Computed values

CH2 adsorbate on RuAl(100), Al-terminated
functional: rev-vdW-DF2
shortest bond from adsorbate C to surface Al: 2.03 Å
C-H bond length within the adsorbate: 1.11 Å

bare (100)-oriented silicon surface with asymmetric dimers in a primitive (2×2) pattern, Cl atom (bonded to Si of the surface; one of 3 alike) of reacted PCl3 (split into P (on Si) and 3 × Cl (on Si)), adsorbed at a surface density of 0.85 × 10¹⁴ per cm²
functional: r2SCAN+rVV10
remark: other products may be lower
bond length Cl-Si (to the surface): 2.07 Å
height above the adsorbate-free surface's top heavy atom: 1.7 Å

RuO(CH2CHCH2)* dissociation into RuO* and CH2CHCH2* on Ru(0001)
functional: harmonic transition-state theory on rev-vdW-DF2
remark: this method missed its lab check on barriers
log10 of the forward rate constant in s⁻¹ (200 °C): 5.2
log10 of the forward rate constant in s⁻¹ (300 °C): 6.6
log10 of the forward rate constant in s⁻¹ (400 °C): 7.5
log10 of the backward rate constant in s⁻¹ (300 °C, per site at unit coverages): 6.9

clean MgO(100), surface Mg atom (bonded to 5 O, and to O of the adsorbate; level with the adsorbate-free surface's top heavy atom; one of 3 alike) beside intact adsorbed W(CO)6, adsorbed at a surface density of 0.71 × 10¹⁴ per cm²
functional: HSE06 ΔSCF on r2SCAN+rVV10 geometries
remark: its lab check passed, but had no case like this; its calibration, in a metal, may not carry over
core-level Mg 2p3/2 binding energy (from the vacuum level of the adsorbate-free surface, calibrated to one measured line): 53.80 eV

AlClI3(ads) → AlClI2(ads) + I(ads) on Al3Sc(111) with mixed Al/Sc termination
functional: rev-vdW-DF2
remark: this method puts whole depositions too far uphill
reaction energy (each species adsorbed separately): -0.84 eV

isolated slab with 8 metal-atom layers built from bulk ferroelectric Pca21 HfO2 in the (001) orientation, polar c axis, F⁻ adsorption on the positive face and F-for-O substitution on the negative face, 1 of each per 26 Å² surface cell
functional: HSE06 on r2SCAN+rVV10 geometries
remark: this method missed its lab check; the k-mesh can miss a band edge
ionisation energy (from the bulk band edge, polarization's positive face): 7.63 eV
ionisation energy (from the bulk band edge, polarization's negative face): 8.30 eV

gaseous ReF5, name: rhenium pentafluoride
functional: ωB97X-D3(BJ)
zero-point energy: 0.309 eV
lowest harmonic wavenumber: 155 cm-1
highest harmonic wavenumber: 768 cm-1

gas-phase ion-pair formation e⁻ + SnH3(tBu) → SnH2(tBu)⁺ + H⁻ + e⁻
functional: PBE0-D3(BJ)//ωB97X-D3(BJ)
remark: not checked against measurements
thermochemical threshold energy at 0 K: 9.32 eV

4H-SiC in P63mc, P on C's site next to a vacancy of C, 4H polytype, charge +2, spin 1/2, on the quasi-cubic site of C and the quasi-cubic site of C, about C1 symmetry, nucleus: Si with 3 C at 1.84 to 1.88 Å, 3.23 Å from the atom with the most spin
functional: HSE06
remark: the isotropic part lacks core polarization
isotropic ²⁹Si hyperfine coupling a: -92.0 MHz
axial ²⁹Si hyperfine coupling b (A∥ = a + 2b): -20.4 MHz

Ca-doped zincblende Al0.67Sc0.33N (18.8% cation substitution) with charge-compensating vacancies on 6.25% of the N sites, fully relaxed, single Al23Sc16Ca9N45 SQS
functional: PBEsol
remark: not checked against measurements
lattice constant a: 4.678 Å

the reaction CH2OH* → CHOH* + H* on Al-terminated γ-TiAl(110)
functional: optB88-vdW//rev-vdW-DF2
remark: not checked against measurements
reaction energy (each species adsorbed separately): -0.05 eV

amorphous SiO2 with 4.1 OH per nm², reaction O-H* + O-MoCl4* → (O)2MoCl3* + HCl (later ligand exchange; following O-H* + MoCl5 → O-MoCl4* + HCl; the grafted Mo is bonded to one O and one OH of the surface), 1.45 nm² cell
functional: HSE06-D3(BJ)//r2SCAN+rVV10 with a CCSD(T) cluster correction
remark: r2SCAN+rVV10 missed its lab check on barriers; a higher saddle may lie on the way; one patch of a glass that a learned potential made
activation barrier: 0.69 eV
reverse barrier (from the adsorbed products): 0.05 eV
overall barrier (largest rise from any state to a later one, desorption included): 0.84 eV